Computed values

compound, case, method, remark, result
amorphous oxide of Ga and Zn in the atomic ratio 5:1, "Ga atom (bonded to 5 O; 3.51 Å from the defect) at an O vacancy holding one H (charge -1; as H on metal; the missing O was bonded to 3 Ga; nearest metals Ga at 1.6 Å, Ga at 1.7 Å, Ga at 2.1 Å, Ga at 3.2 Å and Ga at 3.6 Å)", r²SCAN, such values missed their lab check; a learned potential made the glass; metals trap two of the electrons, ⁷¹Ga quadrupole coupling C_Q (eQV_zz/h) 21.9 MHz; asymmetry parameter η of the electric field gradient tensor 0.71
amorphous oxide of In and Ga in the atomic ratio 1:5, "Ga atom (bonded to 4 O at 1.82 to 1.91 Å), quenched sample no. 6, free of defects", r2SCAN with semicore states, such values missed their lab check; a learned potential made the glass, ⁷¹Ga quadrupole coupling C_Q (eQV_zz/h) -11.0 MHz
Ga2O3 in the amorphous state, "Ga atom (bonded to 4 O; 3.46 Å from the defect) at an O vacancy holding one H (charge -1; as H on metal; the missing O was bonded to 3 Ga; nearest metals Ga at 1.5 Å, Ga at 1.7 Å, Ga at 2.0 Å, Ga at 3.1 Å and Ga at 3.3 Å)", HSE06 on r2SCAN geometries, "such values missed their lab check; a learned potential made the glass; metals trap two of the electrons; the sign means little, as η is near 1", ⁷¹Ga quadrupole coupling C_Q (eQV_zz/h) -18.7 MHz